First-principles data

With HISS, we obtain for Ba2Ga2AlSi in P-4m2 a calculated bandgap of 0.00 eV.

With MACE-MPA-0+D3(BJ) (machine-learned potential), we obtain for LaPbSbO6 in P312 a C44 of 49.21 GPa, a VRH Poisson's ratio of 0.328, a longitudinal acoustic velocity (polycrystalline average) of 4.998 km/s, a transverse acoustic velocity vT in polycrystalline form of 2.528 km/s and a Debye temperature (elastic) of 342.0 K.

With LAK, we obtain for LuAlWO6 in P312 a calculated bandgap of 3.62 eV.

Calculations on Ba2BiSbO6 in R-3 with r²SCAN yield a formation energy of -2.29 eV/atom.